Simulation summary

Calculations on the Ca_Zr defect in tetragonal ZrBaO3 (I4/mcm, tetragonal) (25% Ca) with r2SCAN+SOC yield a net spin moment of the cell of 1.984 μB, a largest spin moment on one atom of 0.298 μB and a largest orbital moment on one atom, in size of 0.005 μB.

With BEEF-vdW, we obtain for the Cr_Zn defect in stannite ZnCu2SiTe4 (I-42m, tetragonal) (1 in 4) a net spin moment of the cell of 3.997 μB and a largest spin moment on one atom of 3.729 μB.